First-principles data

compound & system & theory & remark & result \\
\hline
a-InGaZnO₄ at a low density of 5.24 g/cm³ & In atom (with a share of the trapped electrons; neighbours O at 2.13, 2.29 and 2.50 Å; nearest metal Zn at 3.02 Å; 3.78 Å from the defect) at interstitial H (charge -1; as a hydroxyl; nearest metals Zn at 2.5 Å, In at 2.7 Å, In at 2.9 Å, Zn at 3.0 Å and In at 3.4 Å) & r2SCAN & such values missed their lab check, which had only other elements; a learned potential made the glass; the structure isn't a minimum in HSE06; it may ionize in a larger cell; metals trap two of the electrons, and in HSE06 such forms are almost never as stable as charge +1 & quadrupole coupling C_Q of ¹¹⁵In -365 MHz; field-gradient asymmetry η 0.55 \\
OH-covered amorphous SiO₂ (4.1 nm⁻²) & etch step (*O)2SiF2 + HCl(g) → (*O)SiClF2 + *OH (HCl breaking the Si-O back bond), initial first coordination shell of one Si: F at 1.58, 1.58 Å and O at 1.59, 1.61 Å, in-plane cell area 1.45 nm² & rev-vdW-DF2//r²SCAN+rVV10 & not checked against measurements; one patch of a glass that a learned potential made; one site of one small amorphous model; the reference surface relaxed to a lower form; the surface is metastable, as it has a lower form & adsorption energy before reaction (negative if bound) -0.32 eV; reaction energy (from the separated reactants to the product) 0.28 eV; reaction energy (from the separated reactants to the product, at the best site found) -0.04 eV \\